optB88-vdW predicts that a Sb atom occupying a Se lattice site (next to 3 Nb) in trigonal MoNbS<sub>2</sub>Se<sub>2</sub> (P3m1) (1 of 8 replaced) has a density of states within about 0.4 eV of the Fermi energy of 0.351 states/eV per atom.
DFT-PBEsol gives a Ti atom occupying a Zr lattice site (next to 4 Hf and 8 Zr) in tetragonal HfMgZr<sub>6</sub> (P4/mmm) (1 of 24 replaced) a density of states within about 0.4 eV of the Fermi energy of 1.191 states/eV per atom.